Simulation summary

r2SCAN predicts that neodymium rhodium carbide (NdRh3C) in Pm-3m has a resistivity rise at 300 K of 0.38 % per K, a resistivity at 77 K of 3.7 μΩ cm, a resistivity of 8nm wire along best of three axes at 300 K of 120 μΩ cm, a current weighted mean free path at 300 K of 32 nm, a Drude lifetime at 300 K of 30 fs and an electronic thermal conductivity by Wiedemann Franz at 300 K of 31 W/(m K).
r2SCAN predicts that Nb7Ru in I4/mmm has a resistivity rise at 300 K of 0.37 % per K, a resistivity at 77 K of 1.7 μΩ cm, a resistivity of 8nm wire along best of three axes at 300 K of 17 μΩ cm, a current weighted mean free path at 300 K of 6.5 nm, a Drude lifetime at 300 K of 9.2 fs and an electronic thermal conductivity by Wiedemann Franz at 300 K of 59 W/(m K).
PBEsol + SOC gives 1T-ZrTe2 in P-3m1 a resistivity rise at 300 K of 0.35 % per K, a resistivity at 77 K of 11 μΩ cm, a current weighted mean free path at 300 K of 5.8 nm, a Drude lifetime at 300 K of 9.5 fs, an electronic thermal conductivity by Wiedemann Franz at 300 K of 13 W/(m K) and a plasma energy of 3.0 eV.
r2SCAN gives Nb6Zn7 intermetallic in R-3m a resistivity rise at 300 K of 0.37 % per K, a resistivity at 77 K of 6.7 μΩ cm, a resistivity of 8nm wire along best of three axes at 300 K of 53 μΩ cm, a current weighted mean free path at 300 K of 7.3 nm, a Drude lifetime at 300 K of 20 fs and an electronic thermal conductivity by Wiedemann Franz at 300 K of 15 W/(m K).
r2SCAN gives scandium telluride (ScTe4) in P4/mcc a resistivity rise at 300 K of 0.35 % per K, a resistivity at 77 K of 17 μΩ cm, a resistivity of 8nm wire along best of three axes at 300 K of 79 μΩ cm, a current weighted mean free path at 300 K of 3.9 nm, a Drude lifetime at 300 K of 6.5 fs and an electronic thermal conductivity by Wiedemann Franz at 300 K of 8.7 W/(m K).
r2SCAN gives Pd5ZnS in P4/mmm a resistivity rise at 300 K of 0.36 % per K, a resistivity at 77 K of 7.0 μΩ cm, a resistivity of 8nm wire along best of three axes at 300 K of 55 μΩ cm, a current weighted mean free path at 300 K of 8.6 nm, a Drude lifetime at 300 K of 15 fs and an electronic thermal conductivity by Wiedemann Franz at 300 K of 19 W/(m K).
r2SCAN gives Zr2Pd2CuAgIn2 in P-4m2 a resistivity rise at 300 K of 0.35 % per K, a resistivity at 77 K of 7.0 μΩ cm, a resistivity of 8nm wire along best of three axes at 300 K of 54 μΩ cm, a current weighted mean free path at 300 K of 6.0 nm, a Drude lifetime at 300 K of 11 fs and an electronic thermal conductivity by Wiedemann Franz at 300 K of 22 W/(m K).
r2SCAN gives CaMg2Au intermetallic in Cmcm a resistivity rise at 300 K of 0.36 % per K, a resistivity at 77 K of 2.1 μΩ cm, a resistivity of 8nm wire along best of three axes at 300 K of 23 μΩ cm, a current weighted mean free path at 300 K of 13 nm, a Drude lifetime at 300 K of 17 fs and an electronic thermal conductivity by Wiedemann Franz at 300 K of 57 W/(m K).
r2SCAN gives molybdenum boride (MoB) in I4_1/amd a resistivity rise at 300 K of 0.43 % per K, a resistivity at 77 K of 1.1 μΩ cm, a resistivity of 8nm wire along best of three axes at 300 K of 24 μΩ cm, a current weighted mean free path at 300 K of 8.3 nm, a Drude lifetime at 300 K of 12 fs and an electronic thermal conductivity by Wiedemann Franz at 300 K of 55 W/(m K).
PBEsol + SOC predicts that SrAu4Cd2 intermetallic in I4/mmm has a resistivity rise at 300 K of 0.34 % per K, a resistivity at 77 K of 3.0 μΩ cm, a resistivity of 8nm wire along best of three axes at 300 K of 30 μΩ cm, a current weighted mean free path at 300 K of 15 nm, a Drude lifetime at 300 K of 16 fs and an electronic thermal conductivity by Wiedemann Franz at 300 K of 55 W/(m K).
r2SCAN predicts that barium nickel phosphide (BaNi2P2) in I4/mmm has a resistivity rise at 300 K of 0.37 % per K, a resistivity at 77 K of 5.5 μΩ cm, a resistivity of 8nm wire along best of three axes at 300 K of 34 μΩ cm, a current weighted mean free path at 300 K of 3.5 nm, a Drude lifetime at 300 K of 5.9 fs and an electronic thermal conductivity by Wiedemann Franz at 300 K of 22 W/(m K).
r2SCAN gives yttrium aluminum silicide (Y2AlSi2) in Immm a resistivity rise at 300 K of 0.39 % per K, a resistivity at 77 K of 2.7 μΩ cm, a resistivity of 8nm wire along best of three axes at 300 K of 27 μΩ cm, a current weighted mean free path at 300 K of 7.7 nm, a Drude lifetime at 300 K of 12 fs and an electronic thermal conductivity by Wiedemann Franz at 300 K of 28 W/(m K).
PBEsol + SOC predicts that hafnium tantalum nitride (HfTaN) in P4/nmm has a resistivity rise at 300 K of 0.40 % per K, a resistivity at 77 K of 3.3 μΩ cm, a resistivity of 8nm wire along best of three axes at 300 K of 34 μΩ cm, a current weighted mean free path at 300 K of 5.8 nm, a Drude lifetime at 300 K of 8.2 fs and an electronic thermal conductivity by Wiedemann Franz at 300 K of 31 W/(m K).
PBEsol + SOC predicts that Hf4BiAsP2 in P-6m2 has a resistivity rise at 300 K of 0.37 % per K, a resistivity at 77 K of 7.2 μΩ cm, a resistivity of 8nm wire along best of three axes at 300 K of 78 μΩ cm, a current weighted mean free path at 300 K of 15 nm, a Drude lifetime at 300 K of 27 fs and an electronic thermal conductivity by Wiedemann Franz at 300 K of 17 W/(m K).
r2SCAN gives ScPtIn in P-62m a resistivity rise at 300 K of 0.35 % per K, a resistivity at 77 K of 9.5 μΩ cm, a resistivity of 8nm wire along best of three axes at 300 K of 37 μΩ cm, a current weighted mean free path at 300 K of 3.9 nm, a Drude lifetime at 300 K of 6.8 fs and an electronic thermal conductivity by Wiedemann Franz at 300 K of 15 W/(m K).
r2SCAN gives Au4Al in P213 a resistivity rise at 300 K of 0.34 % per K, a resistivity at 77 K of 11 μΩ cm, a resistivity of 8nm wire along best of three axes at 300 K of 74 μΩ cm, a current weighted mean free path at 300 K of 5.2 nm, a Drude lifetime at 300 K of 7.3 fs and an electronic thermal conductivity by Wiedemann Franz at 300 K of 15 W/(m K).